Simulation summary

Q: What does DFT-HSE06 give for La2O2Se [P-3m1]?
A: The electronic permittivity is 4.89, the refractive index is 2.21, the birefringence is 0.027, the reflectance below the gap is 0.142 and the electronic polarisability is 14.0 Å³ per formula unit.

Q: What does DFT-r2SCAN give for hexagonal K2GeF6 [P63mc]?
A: The electronic permittivity is 1.99, the ionic permittivity is 3.91, the refractive index is 1.41, the birefringence is 0.008, the reflectance below the gap is 0.029 and the electronic polarisability is 7.69 Å³ per formula unit.
Measurements on K2GeF6 (P-3m1) find a refractive index of 1.381 (single crystal, at 589 nm, along c).

Task: estimate the r2SCAN+U and HSE06 result for BiMn2O5 [Pbam].
Answer: electronic permittivity 6.48, ionic permittivity 19.0, refractive index 2.55, birefringence 0.287, reflectance below the gap 0.190 and electronic polarisability 14.4 Å³ per formula unit

Task: estimate the DFT-HSE06 result for TlLuSe2 [R-3m].
Answer: electronic permittivity 7.32, refractive index 2.71, birefringence 0.168, reflectance below the gap 0.212 and electronic polarisability 17.7 Å³ per formula unit

Task: estimate the DFT-HSE06 result for LaZnAsO [R-3m].
Answer: electronic permittivity 7.84, refractive index 2.80, birefringence 0.175, reflectance below the gap 0.224 and electronic polarisability 12.9 Å³ per formula unit

Task: estimate the r2SCAN and HSE06 result for YbO(OH) [P21/m].
Answer: electronic permittivity 3.42, ionic permittivity 12.3, refractive index 1.85, birefringence 0.061, reflectance below the gap 0.089 and electronic polarisability 4.46 Å³ per formula unit

Task: estimate the DFT-HSE06 result for half-Heusler TmPtSb.
Answer: electronic permittivity 16.0, refractive index 4.00, birefringence 0.000, reflectance below the gap 0.360 and electronic polarisability 13.7 Å³ per formula unit

Task: estimate the DFT-HSE06 result for CaAu2O4 [I41/a].
Answer: electronic permittivity 5.58, refractive index 2.36, birefringence 0.298, reflectance below the gap 0.164 and electronic polarisability 13.1 Å³ per formula unit